Calculated properties

NaCrSe2 (space group #166), under +1.5% shear between [0001] and [1-100] by PET-OMat-S (machine-learned potential) → lowest Γ-point phonon frequency excluding acoustic modes (imaginary reported as negative) 110.0 cm^-1
RuNiAl2 (space group #123), (110) plane strained biaxially by +2%, remaining dimensions unchanged by DFT-PBEsol → electronic DOS in a window of about ±0.2 eV centered on the Fermi energy 0.360 states/eV per atom, average vF 5.201 10⁵ m/s, energy relative to the unstrained structure 13.44 meV per atom, mean in-plane stress (negative in compression) 8.400 GPa